DFT results

Mg2Ni9Ge8 (P-31m)
functional: DFT-r2SCAN
r2SCAN square-wire resistivity ρ (w = 8 nm, T = 300 K): 20.7 μΩ-cm

Na2BiNi2V3O12 (I4_1/acd)
functional: r²SCAN+U
enthalpy of formation: -2.08 eV atom⁻¹

Cs4Te3SeS2 (P1)
functional: DD-r²SCANH with spin-orbit coupling
theoretical bandgap: 2.09 eV

In3AsS3 (Cm)
functional: r²SCAN+rVV10
atomic volume: 27.3 Å³ per atom

Ag4Br (Cmcm)
functional: rev-vdW-DF2
atomic volume: 20.8 Å³ per atom

GaAl2As3 (Cc)
functional: DFT-HSE06
atomic volume: 22.9 Å³ per atom

emplectite BiCuS2, temperature: 300, mass of: Cu, mass: 209.0
functional: Boltzmann equation in r²SCAN+rVV10, with Cu's mass set to 209
share of κ_lat due to interband phonon tunnelling at 300 K (r2SCAN, Boltzmann equation, mass substitution on one element): 5.11 %
four-phonon contribution to the total scattering rate of heat-carrying phonons at 300 K with one element's mass modified (BTE, r2SCAN): 13.4 %
Λ50 at 300 K (phonon BTE, r2SCAN, mass of one element changed): 85.2 nm
κL along a at 300 K (BTE, r2SCAN, one element's mass modified): 2.25 W/m-K
κl,b (300 K, BTE, r2SCAN, mass substitution on one element): 3.21 W/m-K
lattice thermal conductivity along the c axis at 300 K (BTE, r2SCAN, one element's mass modified): 1.55 W/m-K

HgAsO2 (P2_1/c)
functional: r²SCAN+rVV10
K0: 37 GPa

Zn2Be7S8 (P-4m2)
functional: DFT-r2SCAN
atomic volume: 15.8 Å³ per atom

Sc4NiB6 (Cmmm), spin-orbit: if heavy
functional: DFT-r2SCAN
r2SCAN electron-phonon resistivity at 300 K in the lowest-resistivity direction, including any SOC correction: 9.79 μΩ-cm
maximum-to-minimum directional resistivity ratio from r2SCAN with any spin-orbit coupling correction: 4.18
phonon-limited electrical resistivity at 77 K from the Ziman formula: 1.00 μΩ-cm
relative increase in electron-phonon resistivity with temperature at 300 K in r²SCAN (spin-orbit correction included, if any): 0.481 % per K
electron Drude lifetime τD at T = 300 K from r2SCAN, with spin–orbit correction if any: 16.0 fs
plasma frequency ωp (r²SCAN, with any spin-orbit correction): 4.55 eV

Ba6Sn2NBr (R-3)
functional: DFT-r2SCAN
atomic volume: 39.2 Å³ per atom

Ba3BN3 (P2_12_12_1), temperature: 900, bands: hse06, carriers: electrons, doping: 19
functional: strained cells' stresses (r²SCAN)
longitudinal modulus used as AMSET input: 66 GPa